MgLaYAl in F-43m / GGA-PBEsol / bulk modulus B0: 51 GPa
S4Sn3Te2 in P-3m1, No. 164 / r²SCAN+rVV10 / bulk modulus B0: 31 GPa
Ti3Si5C8 in P3m1 / PET-MAD-S 1.6 (machine-learned potential) / bulk modulus B0: 186 GPa
Ag4AuCu in C2/m, No. 12 / EAM (force field) / bulk modulus B0: 119 GPa
TiReSSe3 in P3m1 / rVV10 / bulk modulus B0: 48 GPa
Hf2AgNi in Amm2 / GGA-PBEsol / bulk modulus B0: 141 GPa
Na2Al2Po3Te in Fmm2 / PET-MAD-S 1.6 (machine-learned potential) / bulk modulus B0: 23 GPa
AgCa2In in P4/mmm, No. 123 / GGA-PBEsol / bulk modulus B0: 40 GPa
O6PScSr2 in Fm-3m, No. 225 / MACE-MPA-0 (machine-learned potential) / bulk modulus B0: 157 GPa
BaCa2Pb3S6 in C2/m, No. 12 / GGA-PBEsol / bulk modulus B0: 56 GPa
S4Se6Ti2W3 in P3m1, No. 156 / r²SCAN+rVV10 / bulk modulus B0: 44 GPa
Ra4S3Se3Sr2 in C2, No. 5 / r²SCAN / bulk modulus B0: 40 GPa
Nb3TiC2Ge2 in P3m1 / GGA-PBEsol / bulk modulus B0: 195 GPa
HfSiZr in P4/nmm, No. 129 / GGA-PBEsol / bulk modulus B0: 132 GPa
Al2Ga3P2Sb3 in R3m, No. 160 / SevenNet-0 (machine-learned potential) / bulk modulus B0: 53 GPa
Sc2ZnAl3 in Pmm2 / MACE-MPA-0 (machine-learned potential) / bulk modulus B0: 77 GPa
CoNi5Ru4 in P2/m, No. 10 / MACE-MPA-0 (machine-learned potential) / bulk modulus B0: 239 GPa
Al2BGa2Sb5 in R3m, No. 160 / GGA-PBEsol / bulk modulus B0: 58 GPa
AuCuPtTi in I-4m2, No. 119 / EAM (force field) / bulk modulus B0: 169 GPa
MgCdO2 in R3m / GGA-PBEsol / bulk modulus B0: 108 GPa
InLi2Pd in F-43m, No. 216 / PET-OMAD-S (machine-learned potential) / bulk modulus B0: 65 GPa
Li2Se2SnSrTe2 in Fmm2, No. 42 / GGA-PBEsol / bulk modulus B0: 26 GPa
IrCd2 in Fm-3m / GGA-PBEsol / bulk modulus B0: 108 GPa
PdCd2Ga in Fmmm / HSE / bulk modulus B0: 80 GPa
B2BaMgO6Sr in Cm, No. 8 / MACE-MPA-0 (machine-learned potential) / bulk modulus B0: 79 GPa
AuMgCu2 in P4/mmm / PET-OMAD-S (machine-learned potential) / bulk modulus B0: 119 GPa
Sc5C in R-3m / GGA-PBEsol / bulk modulus B0: 66 GPa
Cs2PbCl4Br2 in I4/mmm / PET-MAD-S 1.6 (machine-learned potential) / bulk modulus B0: 12 GPa
Au2Sr in Fd-3m, No. 227 / PET-MAD-S 1.6 (machine-learned potential) / bulk modulus B0: 68 GPa
In2O6Sc3Y in C2/m, No. 12 / MACE-MPA-0 (machine-learned potential) / bulk modulus B0: 97 GPa
Ag2BiBrCl5Na in P1, No. 1 / PET-OMat-S (machine-learned potential) / bulk modulus B0: 19 GPa
Zn2MgAl2 in I4/mmm / PET-MAD-S 1.6 (machine-learned potential) / bulk modulus B0: 72 GPa